Computed values

1. (110)-oriented CuInSiTe₄ surface in I4̄, outermost layer Te, subsurface Si, from the bulk band edges: r2SCAN+rVV10 conduction band minimum below the vacuum level 4.0 eV
2. (011̄2)-oriented Hf₂PtAl₃ surface in R3̄m, outermost layer a half-occupied layer of Hf, subsurface PtAl: r2SCAN vacuum work function 4.0 eV
3. Co3NiSi8 in Pm-3m, dilute Sb solute: r2SCAN (remark: it replaces Si; with a chemical potential of -0.3 eV for the replaced atom) heat of solution with respect to the pure elemental solute 1.52 eV
4. triclinic magnesium pyrovanadate, Mg antisite on the vanadium site, Wyck. 2i, x/a = 0.36, y/b = 0.29, z/c = 0.86: HSE06 transition level ε(1+/0) measured from the VBM 1.69 eV, transition level ε(1+/0) measured down from the CBM 2.77 eV, transition level ε(0/1-) measured from the VBM 2.40 eV, transition level ε(0/1-) measured down from the CBM 2.06 eV, transition level ε(1-/2-) measured from the VBM 2.71 eV, transition level ε(1-/2-) measured down from the CBM 1.76 eV
5. (111̄)-oriented LuBiO₃ surface in C2/c, outermost layer O, subsurface BiO, from the bulk band edges: HSE06 conduction band minimum below the vacuum level 3.5 eV
6. MgZnO₂ in Pmc2₁, N at the O position, on the 2a site, fractional coordinates 0, 0.16, 0.62: HSE06 emission FWHM at 300 K for hole capture in charge state -1 0.58 eV
7. rhombohedral germanium(II) telluride, Cu interstitial defect: HSE06 transition level ε(1+/0) measured from the VBM 0.73 eV, transition level ε(1+/0) measured down from the CBM 0.00 eV
8. 6H-ZnS in P63mc, (10-10) surface, ending in ZnS over ZnS, from the bulk band edges: HSE06 ionization energy 7.1 eV [expt.: ZnS (phase not stated): ionisation energy = 7.5 eV (photothreshold)]
9. chalcostibite copper antimony disulphide, Sn at the Sb position, at the chemical potential limit most favorable to the defect: r2SCAN+rVV10 with HSE06 band edges E_form (EF at midgap) 0.23 eV
10. Mg₂GeS₄ in Pnma, missing Mg atom, Wyckoff site 4c, atomic coordinates 0.23, 0.25, 0.5: r2SCAN with HSE06 band edges (remark: further charges may be stable) unpaired electron number in the q = +2 state 0.00, unpaired electron number in the q = 0 state 0.00, unpaired electron number in the q = -1 state 1, unpaired electron number in the q = -2 state 0.00
11. Ru4Si3 in Pnma, neutral Ru vacancy, site 4c at 0.35 0.25 0.24, Ru-rich: r2SCAN defect formation enthalpy ΔHf 1.5 eV
12. monoclinic ZrO2 in P21/c, Al on Zr's site next to Cl on O's site: HSE06 (remark: the host may rearrange around Al_Zr–Cl_O(+4); shallow levels aren't counted) max. stable charge state 4 e